formula & space group & case & functional & remark & surface formation energy [J/m^2] \\
\hline
GaAl$_{2}$P$_{2}$As (11-20) surface & P3m1, no. 156 & 7.8 Å thick film & r2SCAN meta-GGA & doubtful: it includes the strain energy of another functional's geometry & 0.90 \\
AgPd$_{2}$AuSn$_{2}$ (10-10) surface & P-3m1, no. 164 & 4.0 Å thick film & r2SCAN meta-GGA & doubtful: it includes the strain energy of another functional's geometry & 0.80 \\
InAl$_{2}$Sb$_{3}$ (100) surface & Imm2, no. 44 & 8.9 Å thick film & DFT (PBEsol) & - & 0.55 \\
PdNiSn$_{2}$ (100) surface & Pmn2$_{1}$, no. 31 & 7.7 Å thick film & PET-OMat-S (machine-learned potential) & - & 0.99 \\
wurtzite aluminum arsenide (11-20) surface & - & 12.1 Å thick film & MS2 & doubtful: it includes the strain energy of another functional's geometry & 0.81 \\
LiMoC$_{2}$ (11-20) surface & R-3m, no. 166 & 9.2 Å thick film & r2SCAN meta-GGA & - & 1.04 \\
NbVO$_{5}$ (010) surface & Cm, no. 8 & 9.2 Å thick film & PET-OMat-S (machine-learned potential) & - & 0.58 \\
GaAlAsSb (11-20) surface & P3m1, no. 156 & 4.2 Å thick film & DFT (PBE) & doubtful: it includes the strain energy of another functional's geometry & 0.41 \\
AgReO4 & I41/a & (001) surface, 14.5 Å film & r2SCAN meta-GGA & - & 0.29 \\
WC-type NbN & P-6m2 & (11-20) surface, 8.9 Å film & PET-MAD-S 1.6 (machine-learned potential) & - & 3.30 \\
AuGa (010) surface & Pnma, no. 62 & 3.7 Å thick film & DFT (PBEsol) & doubtful: it includes the strain energy of another functional's geometry & 1.04 \\
Lu$_{2}$Pd$_{2}$In (100) surface & P4/mbm, no. 127 & 11.3 Å thick film & SCAN & doubtful: it includes the strain energy of another functional's geometry & 1.43 \\